When O at the coincidence interface of Mo(110) with Ti(0001) (one solute atom per 1.05 nm², matched at 15:14 surface cells, rotated by 0.4°, Ti strained by 1.4% and -0.6%) is calculated with GGA-PBEsol (remark: not checked against measurements; an idealized interface, with no sites tried inside the Ti; the partner has distorted; a lower, rearranged form isn't counted), the segregation energy at the most stable site, relative to an interstitial site in bulk Mo (negative = favorable segregation) is -4.68 eV. When H at the Σ5 (001) twist grain boundary in bcc Mo (solute coverage of one atom per 0.99 nm²) is calculated with GGA-PBEsol (remark: the same calculation in r2SCAN missed its lab check), the segregation energy at the most stable site, relative to an interstitial site in bulk Mo (negative = favorable segregation) is -0.97 eV. When C at the Mo(110)/Ru(0001) coincidence interface (area per solute 1.05 nm², surface cell ratio 15:16, relative rotation 24.7°, residual Ru strain 3% / 0.9%) is calculated with r²SCAN (remark: not checked against measurements; an idealized interface, with no sites tried inside the Ru), the segregation energy at the most stable site, relative to an interstitial site in bulk Mo (negative = favorable segregation) is -1.24 eV. When B at the Mo(001)/TiN(001) coincidence interface (most stable interstitial site, solute density one per 0.79 nm², cells matched 8:9 at the surfaces, in-plane twist 45°, TiN strains -0.7% and -0.7%) is calculated with r²SCAN (remark: not checked against measurements; an idealized interface, with no sites tried inside the TiN), the segregation energy relative to an interstitial site in bulk Mo (negative = favorable segregation) is -2.80 eV. We ran r²SCAN on interfacial O in the Mo(110)/Si$_3$N$_4$(0001) coincidence interface (beta polymorph of Si$_3$N$_4$) (most stable interstitial site, solute density one per 1.05 nm², cells matched 15:2 at the surfaces, in-plane twist 19.5°, Si$_3$N$_4$ strains 3.6% and 1.5%) (remark: not checked against measurements; an idealized interface, with no sites tried inside the Si3N4) and found that its segregation energy relative to an interstitial site in bulk Mo (negative = favorable segregation) is -3.07 eV. We ran r²SCAN on O segregant at the N-terminated Mo(110)/WC-type TaN(0001) coincidence interface (solute coverage 1 atom per 1.05 nm², 15:14 coincidence cell, 0.4° rotation, TaN strained 1.4% and -0.7%) (remark: not checked against measurements; an idealized interface, with no sites tried inside the TaN) and found that its segregation energy at the most stable site, relative to an interstitial site in bulk Mo (negative = favorable segregation) is -2.38 eV. When carbon segregated at the Mo(110)∥N-terminated wz-AlN(000$\bar{1}$) coincidence interface (on the most strongly compressed Mo site, 0.84 nm²/solute, 6:5 matched surface cells, rotated 19.5°, AlN strained by 1.4%/-0.6%) is calculated with r²SCAN (remark: not checked against measurements; an idealized interface, with no sites tried inside the AlN; the solute relaxes over 1 Å off that site), the segregation energy relative to an interstitial site in bulk Mo (negative = favorable segregation) is -1.12 eV. When H at the Mo/SiO$_2$ coincidence phase boundary, (110) plane of Mo against the O-terminated (0001) plane of α-quartz SiO$_2$ (solute coverage 1 atom per 1.19 nm², 17:6 coincidence cell, 4.7° rotation, SiO$_2$ strained -0.9% and -4.3%) is calculated with GGA-PBEsol (remark: not checked against measurements; an idealized interface, with no sites tried inside the SiO2; the partner has distorted), the segregation energy at the most stable site, relative to an interstitial site in bulk Mo (negative = favorable segregation) is -1.02 eV.